Calculations on a neutral v_Zn center (site 3 of 4) in Zn7SSe6 (space group Imm2) (28 atoms per supercell) with rev-vdW-DF2 yield a computed largest spacing between adjacent energy levels near the Fermi level of 1.121 eV and a computed highest occupied to lowest unoccupied eigenvalue gap of 0.000 eV.
Calculations on Sc8Ir2Cu3AuIn2 (space group Pm) with hybrid DFT (HSE06) yield an E_f of -0.67 eV/atom.
Calculations on the (100) surface of Sc5CO5 (space group C2/m) (4.7 Å film) with DFT (PBEsol) yield a workfunction of 2.42 eV.
With HSE12s, we obtain for La8Bi2As3PTe2 (space group C2/m) a density of states within about 0.4 eV of the Fermi energy of 0.281 states/eV per atom and an E_mix (ref. La4BiAs2Te and La4BiP2Te, both P2/m) of 0.550 meV atom⁻¹.
Calculations on the (010) face of TiTaO4 (space group P21/c) (9.4 Å thick film) with r²SCAN+rVV10 yield an E_vac − E_CBM of 4.10 eV.
With DFT (PBEsol), we obtain for LaCuIn3 (space group I4mm) a density of states within about 0.2 eV of the Fermi energy of 0.319 states/eV per atom.
With OFR2, we obtain for Ir3WO8 (space group Immm) (remark: doubtful: it includes the strain energy of another functional's geometry) an E_f of -1.18 eV/atom.
With DFT (r2SCAN), we obtain for Pt3Ag5 (space group R-3m) a unit-cell edge length a of 5.653 angstrom and a cell parameter along the c axis of 14.12 angstrom.
With hybrid DFT (HSE06), we obtain for MnFe2Ni (space group P4mm) a computed bandgap of 0.00 eV.
With hybrid DFT (HSE06), we obtain for the (111) surface of Ir6Al2B (space group Fm-3m) (18.1 Å film) a density of states within about 0.2 eV of the Fermi energy of 0.385 states/eV per atom.
With HISS, we obtain for the (11-20) face of SrAu3 (space group R-3m) (11.7 Å thick film) (remark: doubtful: it includes the strain energy of another functional's geometry) a surface energy of 0.77 J m⁻².
Calculations on a Ge_Ga center (site 4 of 7) in Ga7AlSe5S3 (space group P3m1) (sublattice concentration 1/21) with r²SCAN+D3(BJ) yield a unit-cell edge length a of 3.700 angstrom, a cell parameter along the c axis of 31.76 angstrom, a ⟨d_NN⟩ (dopant site, 4-fold coordination) of 2.469 angstrom and a relative change in volume per atom of 0.397 %.